TaB3 (space group C2/m) by r2SCAN+rVV10 => mean atomic volume 9.8 Å³/atom
WV (space group Pm-3m) by GGA-PBEsol => mean atomic volume 14.2 Å³/atom
Pd4Au (space group Immm) by EAM (force field) => mean atomic volume 15.2 Å³/atom
MgSnO3 (magnesium metastannate) (space group P21/m), [010] axis strained uniaxially by -0.8% by rigid-ion Morse (force field) => mean atomic volume 13.0 Å³/atom
ScZrCoZn (space group P4mm) by PET-OMat-S (machine-learned potential) => mean atomic volume 17.3 Å³/atom
LiScSn2O6 (space group R3), [0001] axis strained uniaxially by +2.4% by PET-OMat-S (machine-learned potential) => mean atomic volume 12.1 Å³/atom
KNaI2Cl4 (space group P-1) by PET-MAD-S 1.6 (machine-learned potential) => mean atomic volume 34.0 Å³/atom
HfInZn (space group P4/nmm) by OFR2 => mean atomic volume 20.3 Å³/atom
GaAl7As8 (space group P3m1) by GGA-PBEsol => mean atomic volume 22.8 Å³/atom
Al2PSb (space group R3m) by LDA => mean atomic volume 24.0 Å³/atom
LuNi2B2C (lutetium nickel borocarbide) (space group I4/mmm), [001] axis strained uniaxially by +1.5% by HSE => mean atomic volume 10.4 Å³/atom
LiAgGa2S4 (space group I-42m) by PET-OMat-S (machine-learned potential) => mean atomic volume 21.1 Å³/atom
MgLaNi2Zn2 (space group P-3m1) by rev-vdW-DF2 => mean atomic volume 17.6 Å³/atom
SrCa3Te4 (space group Cmmm) by GGA-PBEsol => mean atomic volume 32.4 Å³/atom
Zn3Al (space group P-1) by HSE => mean atomic volume 15.7 Å³/atom
TaRuRhGa (space group F-43m) by HISS => mean atomic volume 14.5 Å³/atom
MoNiCu (space group I4mm) by AM05 => mean atomic volume 12.3 Å³/atom
Zr2Ge (space group I4/mcm) by PET-MAD-S 1.6 (machine-learned potential) => mean atomic volume 20.2 Å³/atom
Pb3MgSe2Te2 (space group R3m), +2% (10-10) biaxial strain by GFN1-xTB (tight binding) => mean atomic volume 26.6 Å³/atom
ScInGa2N4 (space group P3m1) by mBEEF => mean atomic volume 13.2 Å³/atom
B2AsN (space group P-4m2), +0.5% (001) biaxial strain by GGA-PBEsol => mean atomic volume 9.5 Å³/atom
NiCo2Sn2 (space group P-6m2) by PET-OMat-S (machine-learned potential) (remark: not the ground state) => mean atomic volume 15.7 Å³/atom
HfNi3 (space group Pm-3m) by GGA-PBEsol => mean atomic volume 12.5 Å³/atom
CuRh2 (space group I4/mmm) by PET-OMat-S (machine-learned potential) => mean atomic volume 13.5 Å³/atom